Calculated properties

formula	symmetry	theory	computed onset above band gap [eV]	onset of direct absorption at 10 per μm [eV]	direct absorption at 589 nm [per μm]	efficiency of an ideal solar cell 0.5 μm thick by direct absorption [%]
La4N2TeSe2	C2/m	r²SCAN+rVV10 shifted to the HSE06 gap	0.31	3.30	4.3	20.6